Calculated properties

| crystal | symmetry | case | theory | remark | result |
|---|---|---|---|---|---|
| rhombohedral CdPbSSe | R3m | (112̄0) face, 4.0 Å film | DFT (PBEsol) | - | computed band gap 1.7 eV |
| BaGa4Sn | P3m1 | - | DFT (PBEsol) | - | lattice constant a 4.760 Å; lattice constant c 7.170 Å; density 6.313 g/cm³; mean distance to the nearest neighbour 2.885 Å; shortest distance between two atoms 2.680 Å |
| L10 AuPd | - | - | DFT (r2SCAN) | doubtful: it includes the strain energy of another functional's geometry | energy of mixing from Pd and Au in the Fm-3m structure -96.27 meV/atom |
| rhombohedral Al₇P₄As₃ | R3m | neutral vacant arsenic site (VAs) (site 3 of 3), 42-atom cell | PBEsol+D3(BJ) | doubtful | net spin moment of the cell 0.002 μB; largest spin moment on one atom 0.000 μB |